First-principles data

When tetragonal Mn3Pt [P-4m2] is calculated with r²SCAN, from the Fermi surface, the mean plasma frequency is 3.81 eV.